Simulation summary

siloxane-terminated α-quartz SiO2(0001), band of the C-H stretch of CH3 bonded to N (one mode per cell) at the reacting site after the step SiMe3(NMe2) → SiMe3* + NMe2*, cell area 1.4 nm² | PBEsol (remark: not checked against measurements; the product may have lower forms) | absolute IR intensity A per cell (E-field perpendicular to the surface) 0.0 km/mol